Computed values

Task: estimate the PET-OMAD-S (machine-learned potential) result for intermetallic Ru₃Rh (Cmcm, no. 63).
Answer: Voigt–Reuss–Hill shear modulus 176.8 GPa and Young's modulus (Voigt–Reuss–Hill average) 447.2 GPa

Task: estimate the HSEsol result for a (112̄0)-oriented ordered In₀.₅Al₀.₅As surface (P3m1, no. 156) (film 6.2 angstroms in thickness).
Answer: ionization potential 5.78 eV